Computed values

| formula | method | remark | relative stability of substitutional Ru (energy above the lowest-energy Ru state there) [eV] | substitutional ruthenium–iridium vacancy pair energy relative to the most stable ruthenium state there [eV] |
|---|---|---|---|---|
| Ru diffusion along the Σ3 (111)[1-10] symmetric tilt grain boundary in fcc Ir | RPBE | the same calculation in r2SCAN missed its lab check | 0.00 | 1.28 |